Calculated properties

Task: estimate the transition-state theory on r2SCAN+rVV10 result for MoCl5 adsorbed on a full inhibitor layer of aniline (bound by aniline → C6H6N* + ½ H2; 3.9 per nm²) on (2×1)-O/Mo(110) with 1/2 ML of O at 3-fold sites (1.82 nm² supercell) (remark: not checked against measurements; the adsorbed precursor is ionized, so this holds only at about one per cell; with estimated vibrations).
Answer: log10 of the desorption prefactor of the molecularly adsorbed species in s⁻¹ at 400 °C 16.8

Task: estimate the transition-state theory on r2SCAN+rVV10 result for H2 adsorbed on a full inhibitor layer of ethanethiol (bound by EtSH → C2H5S* + ½ H2; 6.1 per nm²) on bare W(110) surface (1.48 nm² supercell) (remark: this method missed its lab check on layers' densities and losses).
Answer: log10 of the desorption prefactor of the molecularly adsorbed species in s⁻¹ at 250 °C 10.9, lg(k$_{des}$/s⁻¹), molecular desorption, T = 150 °C 11.6, lg(k$_{des}$/s⁻¹), molecular desorption, T = 250 °C 11.5, lg(k$_{des}$/s⁻¹), molecular desorption, T = 350 °C 11.4 and lg(k$_{des}$/s⁻¹), molecular desorption, T = 450 °C 11.3

Q: What does transition-state theory on r2SCAN+rVV10 give for H2 adsorbed on Si(100)-(2×1), with one H on each dimer atom, carrying the product of Ru(PhEt)(Et-chd) → Ru(PhEt)* + Et-chd (1.18 nm² supercell) (remark: not checked against measurements; the precursor's own reaction is doubtful)?
A: The log10 of the desorption prefactor of the molecularly adsorbed species in s⁻¹ at 250 °C is 12.5, the lg(k$_{des}$/s⁻¹), molecular desorption, T = 150 °C is 12.6, the lg(k$_{des}$/s⁻¹), molecular desorption, T = 250 °C is 12.6, the lg(k$_{des}$/s⁻¹), molecular desorption, T = 350 °C is 12.6 and the lg(k$_{des}$/s⁻¹), molecular desorption, T = 450 °C is 12.5.

Task: estimate the transition-state theory on r2SCAN+rVV10 result for H2 adsorbed on AlN(0001), with NH2 on three in four of the top Al atoms and NH3 on the rest, carrying the product of N-H* + Mo(NMe2)4 → N-Mo(NMe2)3* + HNMe2 (1.00 nm² supercell) (remark: not checked against measurements; the polar slab has an unscreened field; the precursor's own reaction is doubtful; the reference surface relaxed to a lower form).
Answer: log10 of the desorption prefactor of the molecularly adsorbed species in s⁻¹ at 250 °C 12.4, lg(k$_{des}$/s⁻¹), molecular desorption, T = 150 °C 12.4, lg(k$_{des}$/s⁻¹), molecular desorption, T = 250 °C 12.5, lg(k$_{des}$/s⁻¹), molecular desorption, T = 350 °C 12.4 and lg(k$_{des}$/s⁻¹), molecular desorption, T = 450 °C 12.4